formula & theory & remark & Allen-Feldman thermal conductivity at 300 K [W/(m K)] & thermal diffusivity at 300 K [mm²/s] \\
\hline
amorphous GeTe (atomic ratio Ge:Te = 28:72) & r²SCAN+rVV10 & a learned potential made the glass; this method failed its lab check; its conductivities tend to be low & 0.133 & 0.113 \\